[HISS] N vacancy decorated with 2 H atoms in the interfacial region of Al2O3 on GaN(0001), 0.9 Å from the Al2O3/N-face GaN(000-1) interface (interface 2), on the GaN side (remark: one site in one model; not checked against measurements): passivation reaction energy (negative if exothermic) exchanging atoms with H2 molecules (Fermi level at mid-gap of GaN) = -0.80 eV
[HISS + one-dimensional multiphonon theory with HSE06 coupling] monoclinic Ga2O3, Ga vacancy adjacent to F replacing O, CN(Ga site) = 4 O at 1.84 Å on average, CN(O site) = 3 Ga at 1.91 Å on average, total moment 2 μ_B in the 0 charge state and 1 μ_B in the -1 charge state (remark: the host also self-traps holes; from an extrapolated curve; near or past the s-wave limit, so it only shows fast capture; such values missed their lab check badly, and real capture can be far faster): direct multiphonon capture cross-section at 300 K (hole capture at charge -1) = 4.6e-14 cm²
[harmonic transition-state theory on r²SCAN+rVV10//rev-vdW-DF2] the reaction cyclo[CH(SiI3)CHCHCHCH]* → cyclo[CH(SiI2)CHCHCHCH]* + I* on Si-terminated ZrSi2(021) (axes c < a < b) (remark: the same calculation in rev-vdW-DF2 missed its lab check on barriers): log10 of the forward rate constant in s⁻¹ (200 °C) = 5.7, log10 of the forward rate constant in s⁻¹ (300 °C) = 6.9, log10 of the forward rate constant in s⁻¹ (400 °C) = 7.8, log10 of the backward rate constant in s⁻¹ (300 °C, per site at unit coverages) = -2.5, log10 of the reaction probability per collision from the gas (300 °C) = 0.0
[rev-vdW-DF2] CH3 adsorbed on Si-terminated NiSi2(111) precovered with 5.2 CH3 per nm², 1.15 nm² cell: net Bader charge on the adsorbate = -0.63 e, work function change on adsorption = -0.11 eV, highest harmonic wavenumber of the adsorbate = 3031 cm-1
[r²SCAN] ZrO2 (space group P21/c, No. 14), baddeleyite cell with a < b < c and β = 99°, tensile strain along [001] under uniaxial-stress conditions: stiffness of the softest long-wavelength acoustic wave (at 7.5% tensile strain) = 22.7 GPa
[LAK on r²SCAN geometries] Ga-Zn-O in the amorphous phase (Ga:Zn at. ratio 1:1), Ga atom (bonded to 4 O; 3.28 Å from the defect) at an O vacancy (charge 0; the missing O was bonded to 1 Ga and 2 Zn; nearest metals Ga at 1.5 Å, Zn at 1.8 Å, Zn at 2.1 Å, Ga at 2.8 Å and Ga at 3.3 Å) (remark: such values missed their lab check; a learned potential made the glass; the sign means little, as η is near 1): quadrupole coupling C_Q of ⁷¹Ga = -11.6 MHz
[DD-PBE0 on HSE06 geometries] diamond cubic Si (space group Fd-3m), Se on Si's site next to interstitial H, charge 0, spin 1/2, about C3v symmetry, nucleus: Si with 4 Si at 2.36 Å, 5.86 Å from the atom with the most spin, mean of 6 alike (remark: the cell is far too small for this state; the isotropic part lacks core polarization): isotropic ²⁹Si hyperfine coupling a = -15.1 MHz, axial ²⁹Si hyperfine coupling b (A∥ = a + 2b) = -0.52 MHz
[PBEsol ΔSCF on r²SCAN+rVV10 geometries] clean (10-10) surface of AlN, surface N atom (bonded to 3 Al, and to C of the adsorbate; 0.1 Å above the adsorbate-free surface's top heavy atom) beside intact adsorbed CF2, surface concentration Γ = 1.08 nm⁻² (remark: its lab check passed, but had no case like this; at best metastable, as a reacted form is lower): core-level N 1s binding energy (from the vacuum level of the adsorbate-free surface, calibrated to one measured line) = 402.80 eV, core-level N 1s binding-energy shift (relative to the substrate's own line) = 1.45 eV
[r²SCAN] amorphous In-Ga-Zn-O (In:Ga:Zn = 1:1:4), Ga atom (with a share of the trapped electrons; neighbours O at 1.81, 1.84 and 1.87 Å; nearest metal In at 2.65 Å; 2.96 Å from the defect) at interstitial H (charge -1; as a hydroxyl; nearest metals Zn at 2.5 Å, Zn at 2.7 Å, Zn at 2.8 Å, Zn at 2.8 Å and Ga at 3.0 Å) (remark: not checked against measurements; a learned potential made the glass; metals trap two of the electrons, and in HSE06 such forms are almost never as stable as charge +1; without the cell's charged background, about 0.2 eV higher per unit of positive charge; with the core hole its sign may differ): initial-state Ga 1s binding-energy shift (relative to its element's mean in the defect-free film) = 0.51 eV, initial-state Ga 1s binding-energy shift (relative to the same atom without the defect) = 0.53 eV
[LAK on r²SCAN geometries] amorphous In-Ga-Zn-O (In:Ga:Zn = 2:3:1), In atom (bonded to 5 O; 3.74 Å from the defect) at an O vacancy (charge +2; the missing O was bonded to 2 In, 1 Ga and 1 Zn; nearest metals In at 2.3 Å, In at 2.6 Å, Zn at 2.7 Å, Ga at 2.7 Å and In at 3.4 Å) (remark: such values missed their lab check, which had only other elements; a learned potential made the glass): quadrupole coupling C_Q of ¹¹⁵In = 210 MHz
[ωB97M-V/SMD//B3LYP-D4] aqueous Sn(OH)-OSnOH + OH⁻ reaction (Sn–O cleavage, SnO cluster model), 3 more waters included explicitly, 1 mol dm⁻³ etchant, proceeds by hydrolysis (remark: this method missed its lab check; includes the metal's uptake of water; the metal may hold too few waters; forms with a further bridge, which can be much lower, were left out): Gibbs energy of the reactant complex relative to the separated reactants (25 °C) = -101.3 kJ/mol, Gibbs energy of the product complex relative to the separated reactants (25 °C) = -81.6 kJ/mol
[TASK] oxygen vacancy with an added fluorine atom near the interface of orthorhombic Hf0.5Zr0.5O2(100) deposited on amorphous SiO2, in the amorphous SiO2, 1.9 Å away from interface 1 (remark: one site in one model; shallow levels aren't counted): stable charge with the Fermi level at the VBM of orthorhombic Hf0.5Zr0.5O2 = 1 e, stable charge with the Fermi level at the CBM of orthorhombic Hf0.5Zr0.5O2 = -1 e
[r²SCAN+rVV10] m-HfO2(001), clean surface, etch step *HfBr + HBr(g) → *HfBr-Br + H (on 1 O), where Br is shared with Hf (HBr splitting its H-Br bond; once the site has reacted with 1 HBr), 1.06 nm² slab cell (remark: not checked against measurements; the surface is metastable, as it has a lower form): adsorption energy before reaction (negative if bound) = -0.54 eV, reaction energy (from the separated reactants to the product) = -1.23 eV
[rev-vdW-DF2] hydroxylated h-La2O3(0001) (10.0 OH nm⁻²), band of the antisymmetric Si-C stretch of CH3 bonded to Si (mixed with the rock of CH3 bonded to Si; 2 modes per cell) at the reacting site after the step O-H* + SiMe3(NMe2) → O-SiMe3* + HNMe2, 1.2 nm² per periodic cell (remark: not checked against measurements; one of several forms of this termination; the product may have lower forms): infrared intensity (per cell, field normal to the surface) = 0.2 km/mol
[r²SCAN] 4H-SiC, vanadium replacing Si adjacent to Sc replacing Si, 4H stacking, defect charge 0, Si site with 4×C at 1.88 to 1.89 Å plus Si site with 4×C at 1.89 to 1.90 Å (remark: such values missed their lab check): initial-state C 1s binding-energy shift from the perfect crystal (one atom 1.3 Å from the defect's centre) = -0.04 eV, initial-state C 1s binding-energy shift from the perfect crystal (one atom 2.0 Å from the defect's centre) = 0.34 eV, initial-state C 1s binding-energy shift from the perfect crystal (mean over 2 atoms 2.7 Å from the defect's centre) = -0.92 eV, initial-state Si 2p binding-energy shift from the perfect crystal (mean over 2 atoms 2.7 Å from the defect's centre) = -0.09 eV, initial-state C 1s binding-energy shift from the perfect crystal (mean over 2 atoms 3.0 Å from the defect's centre) = 0.23 eV, initial-state C 1s binding-energy shift from the perfect crystal (one atom 3.5 Å from the defect's centre) = -0.89 eV
[r²SCAN+rVV10] layered hexagonal (held flat) AlN with Mg on 16.7% of the cation sites and Zr on 16.7% of the cation sites, clamped to the wurtzite phase's (0001) plane at -3% biaxial strain, one quasi-random Al32Mg8Zr8N48 cell: volume per cation site = 20.36 Å³, c/a ratio = 1.510, mean in-plane stress (positive if tensile) = -42.8 GPa
[HSE06 ΔSCF] coherent epitaxial Si0.5Ge0.5 film on Si(001), Si atom (bonded to 3 Si at 2.33 to 2.34 Å and 1 Ge at 2.38 Å; 2.6 Å from the defect's centre; 0.7 Å into the Si from the interface) at interstitial H (charge -1; 0.5 Å into the Si from the interface) in a stack (remark: atoms' shifts narrowly missed their lab check; one small model of the interface; the frozen core made Si's shifts 12% too large in test molecules; includes this model's interface dipole): core-level Si 2p binding-energy shift (relative to the mean line inside the Si0.5Ge0.5 without the defect) = -0.50 eV
[RPBE] S at the Σ3 STGB (boundary plane (111), tilt axis [1-10]) in bcc W, solute coverage 1.44 atoms/nm² (remark: the same calculation in r2SCAN missed its lab check): segregation energy from its most stable site in bulk W (negative if bound) (most stable site) = -2.67 eV
[LAK on r²SCAN geometries] amorphous In-Ga oxide (In:Ga = 3:1), In atom (bonded to 7 O; 3.88 Å from the defect) at interstitial H (charge -1; as H on metal; nearest metals Ga at 1.6 Å, Ga at 2.9 Å, In at 2.9 Å, In at 3.0 Å and Ga at 3.2 Å) (remark: such values missed their lab check, which had only other elements; a learned potential made the glass; usually not the lowest form at this charge): quadrupole coupling C_Q of ¹¹⁵In = 195 MHz
[HSE06] Ba-doped polar orthorhombic Hf0.75Zr0.25O2 (Pca2₁) with Ba on 6.25% of cation sites and charge-compensating vacancies on 3.12% of O sites, mechanically free, single Hf23Zr7Ba2O62 SQS, monodomain, long axis as 1, polarization as 3, sign of P taken from the fluorite reference (remark: not checked against measurements): piezoelectric constant d33 = -1.9 pm/V, piezoelectric constant d31 = -3.9 pm/V, piezoelectric constant d32 = -3.8 pm/V, piezoelectric constant d15 = -7.1 pm/V, piezoelectric constant d24 = 3.8 pm/V, piezoelectric constant d33,f of a clamped film (along c) = -4.09 pm/V
[r²SCAN] Be-doped polar orthorhombic ZrO2 (Pca2₁) with Be on 3.12% of cation sites and charge-compensating vacancies on 1.56% of O sites, (111) thin film, 0% epitaxial strain, one Zr31BeO63 SQS supercell, lowest unconstrained path found for ferroelectric switching of 32 f.u. (remark: not checked against measurements): switching barrier = 19.7 meV per formula unit
[rev-vdW-DF2//r²SCAN+rVV10] α-quartz SiO2(10-10) with 7.6 vicinal silanols per nm², etch step (*O)SiF3 + HF(g) → *OH + SiF4(g) (HF breaking the last Si-O back bond, with a neighbouring group of the surface as the proton's relay; once the site has reacted with 2 HF), A_cell = 1.31 nm² (remark: r2SCAN+rVV10 missed its lab check on barriers; a higher saddle may lie on the way; other bonds change too; the saddle covers only a later part of the step; the saddle covers only part of the step): reverse barrier (from the adsorbed products) = 0.40 eV
[optB88-vdW//rev-vdW-DF2] the reaction Rh(C2H4)2(acac)* + H* → Rh(C2H4)2* + Hacac* on Rh(111) precovered with 10.2 H per nm², 1.57 nm² cell, Hacac: acetylacetone (enol), acac: acetylacetonate (remark: the same calculation in rev-vdW-DF2 missed its lab check on clean surfaces' barriers; only an estimate, as no saddle converged): activation barrier from the separately adsorbed reactants = 1.06 eV
[TASK on r²SCAN geometries] Ce-doped α-Ga2O3 (space group R-3c), 1.56% Ce on the Ga sublattice, 6.5×10²⁰ cm⁻³, non-SOC calculation, ordered array of neutral impurities, host at its undoped r2SCAN lattice constants (remark: not checked against measurements; dopant states pin the Fermi level, so the carrier count is an estimate): mean energy of the lowest majority-spin Ce f level in the conduction band (above the valence band edge) = 4.92 eV, bottom of the lowest majority-spin Ce f level in the conduction band (above the valence band edge) = 4.91 eV, top of the lowest majority-spin Ce f level in the conduction band (above the valence band edge) = 4.92 eV, filling of the lowest majority-spin Ce f level in the conduction band = 92 %, share on Ce of the lowest majority-spin Ce f level in the conduction band = 98 %
[HSE06] substitutional Al on an Zr site near the amorphous ZrO2/amorphous Al2O3 interface, d = 1.3 Å from interface 1 into a-ZrO2, local coordination 7 × O (remark: one site in one model; a metastable level; involves a charge at which the stack's own anions bond to each other; not converged with the cell's size; this method missed its lab check; includes rebonding): mass-weighted displacement ΔQ between the charge states (+1/0) = 19.6 amu^½ Å
[HSE06] tetragonal BaTiO3 (space group P4mm, No. 99), Bi replacing Ba (remark: the perfect host is probably unstable at 0 K; a further charge may be stable): highest stable charge = 1 e, lowest stable charge = 0.00 e
[r²SCAN] interfacial As dangling bond (two Ga and one As back-bond) in Al2O3 on As-terminated GaAs(001), 1.6 Å into the GaAs from interface 2, the lower As-terminated (001) face of GaAs against Al2O3, total charge 0, reaction: As-H + H2O → As-OH + H2 (remark: one path at one site in one model; an end point may not be fully relaxed; the path dips below its start; not checked against measurements): energy of the initial state relative to the neutral passivated site alone and H2O in the gas = -0.60 eV
[PBEsol (partly with r²SCAN force constants) + T-matrix and Boltzmann transport] alpha-Ge, substitutional Ir dopant, charge state q = 0, spin S = 1/2 (remark: the same calculation in r2SCAN missed its lab check; leaves out scattering by the defect's spin or reorientation; from a small supercell, whose images affect the defect strongly; the host's gap nearly or wholly closes in this functional; sensitive to a small gap between the defect's levels): lattice thermal conductivity at 300 K (1e17 defects/cm³) = 49.8 W/(m K), lattice thermal conductivity at 300 K (1e18 defects/cm³) = 48.7 W/(m K), lattice thermal conductivity at 300 K (1e19 defects/cm³) = 42.2 W/(m K), lattice thermal conductivity at 300 K (1e20 defects/cm³) = 25.8 W/(m K), lattice thermal conductivity at 300 K (1e21 defects/cm³) = 10.1 W/(m K)
[r²SCAN+rVV10] tetragonal (P42/nmc) HfO2 with Y on 12.5% of the cation sites and Mo on 6.25% of the cation sites, stress-free, one quasi-random Hf26Y4Mo2O64 cell (remark: not checked against measurements; the tetragonal cell is distorted, and is tetragonal only on average): calculated band gap (counting any defect levels) = 2.56 eV
[ωB97M-V/SMD//B3LYP-D4] reaction of In(OH)2(H2O)-OZn(OH)(H2O)2 with H3PO4 in water breaking the In-O bond (cluster model of an In, Ga, Zn or Sn oxide such as IGZO or ITO), extra explicit waters: 3, etchant: 1 M, path: new group binds to the metal first (remark: this method missed its lab check; the metal has fewer neighbors than in many solids, so may react far more easily than its film; the metal may hold too few waters; ωB97M-V's barriers on metals are below measured ones; forms with a further bridge, which can be much lower, were left out): Gibbs energy barrier at 25 °C (largest rise from the reactants or any minimum reached first, even off the path) = 35.9 kJ/mol, log10 of the Eyring rate per bond in s⁻¹ (25 °C, 1 mol/L of etchant) = 6.5
[binary-encounter-Bethe (BEB) theory on G0W0 levels//ωB97X-D3(BJ)] gaseous Mg(allyl)2, name: bis(allyl)magnesium (remark: not checked against measurements): total electron-impact ionization cross section at 50 eV = 19.1 Å², total electron-impact ionization cross section at 70 eV = 19.6 Å², total electron-impact ionization cross section at 100 eV = 18.7 Å², total electron-impact ionization cross section at 200 eV = 14.3 Å², total electron-impact ionization cross section at 500 eV = 8.20 Å², total electron-impact ionization cross section at 1000 eV = 4.92 Å²
[r²SCAN] In-Ga-O in the amorphous phase (In:Ga at. ratio 2:1), In atom (bonded to 6 O; to 5 O without the defect; 2.59 Å from the defect) at interstitial H (charge -1; as a hydroxyl; nearest metals Ga at 2.4 Å, In at 2.6 Å, Ga at 2.8 Å, In at 3.0 Å and In at 3.1 Å) (remark: not checked against measurements; a learned potential made the glass; metals trap two of the electrons, and in HSE06 such forms are almost never as stable as charge +1; without the cell's charged background, about 0.2 eV higher per unit of positive charge; with the core hole its sign may differ): initial-state In 1s binding-energy shift (relative to its element's mean in the defect-free film) = -0.43 eV, initial-state In 1s binding-energy shift (relative to the same atom without the defect) = -0.16 eV